{"compound": "Rh5Co", "space_group": "P4/mmm", "system": "at 6 GPa", "method": "LDA", "magnetization M [μ_B/atom]": 0.0}
{"compound": "IrRu", "space_group": "Pm-3m", "method": "LDA", "magnetization M [μ_B/atom]": 0.1}
{"compound": "MoRu2Co", "space_group": "P4/mmm", "system": "on the lattice of TaRu2Co", "method": "PBEsol", "magnetization M [μ_B/atom]": 0.0}
{"compound": "Co2AgAl", "space_group": "P3m1", "system": "+2% uniaxial strain along [1-100]", "method": "AM05", "magnetization M [μ_B/atom]": 0.8}